Calculated properties

Within r2SCAN with HSE06's shift, GeAsTe glass (atomic ratio Ge:As:Te = 39:24:37) (remark: a learned potential made the glass; this method failed a lab check: Tauc gap, between like materials) is found to have a calculated Tauc gap of 0.514 eV. Within r2SCAN with HSE06's shift, amorphous B48C37H15 at 2.249 g/cm³ (remark: a learned potential made the glass; this method failed a lab check: refractive index) is found to have a refractive index at 633 nm of 2.826. Zr18.6Si12.5La2.7O66.2 glass was studied in r2SCAN (remark: a learned potential made the glass), where its static dielectric constant equals 15.2. amorphous Sn35Zn27Al20Ga18 oxide was studied in r2SCAN+rVV10 (remark: a learned potential made the glass), where its density equals 5.535 g/cm³, its Young's modulus equals 125 GPa, its mean coordination of the cations equals 4.99, its mean bond length equals 1.973 Å and its formation energy equals -2.04 eV/atom. Within r2SCAN, amorphous Sn69Zn31 oxide (remark: a learned potential made the glass) is found to have a static dielectric constant of 14.4. Within r2SCAN with HSE06's shift, amorphous Ge29In20Te51 (remark: a learned potential made the glass) is found to have a refractive index at 1550 nm of 4.418. Within r2SCAN with HSE06's shift, GeSbSe glass (atomic ratio Ge:Sb:Se = 10:11:79) (remark: a learned potential made the glass; this method failed a lab check: Tauc gap, between like materials) is found to have a calculated Tauc gap of 1.45 eV. In20.2Hf8.4Sn8.1O63.3 glass was studied in r2SCAN with HSE06's shift (remark: a learned potential made the glass), where its refractive index at 633 nm equals 2.077. glassy FeNbZrP (atomic ratio Fe:Nb:Zr:P = 56:19:10:15) was studied in r2SCAN (remark: a learned potential made the glass), where its density equals 7.336 g/cm³, its mean coordination equals 12.0, its mean bond length equals 2.709 Å and its formation energy equals -0.175 eV/atom. Within r2SCAN+rVV10, AsSbSe glass (atomic ratio As:Sb:Se = 25:11:64) (remark: a learned potential made the glass) is found to have a density of 4.666 g/cm³, a Young's modulus of 17.4 GPa, a mean bond length of 2.486 Å and a formation energy of -0.0586 eV/atom. Within r2SCAN+D3, melt-quenched amorphous Ga6As24S70 (at.%) (remark: a learned potential made the glass) is found to have a calculated gap without tail states of 1.85 eV. Within r2SCAN with HSE06's shift, GeSbSeS glass (atomic ratio Ge:Sb:Se:S = 37:7:13:43) (remark: a learned potential made the glass) is found to have a refractive index at 1550 nm of 2.843. Within r2SCAN with HSE06's shift, Al19Si17.5O63.5 glass (remark: a learned potential made the glass) is found to have a calculated Tauc gap of 6.21 eV and a refractive index at 633 nm of 1.569. Sn21.7Si9.3Zn3.4O65.5 glass was studied in r2SCAN with HSE06's shift (remark: a learned potential made the glass), where its calculated Tauc gap equals 2.87 eV and its refractive index at 633 nm equals 1.890. amorphous Al68Y22Si10 oxide was studied in r2SCAN with HSE06's shift (remark: a learned potential made the glass), where its calculated Tauc gap equals 5.94 eV and its refractive index at 633 nm equals 1.714. Ta21.3Si7.2Ga1.5O70 glass was studied in r2SCAN (remark: a learned potential made the glass), where its static dielectric constant equals 12.5.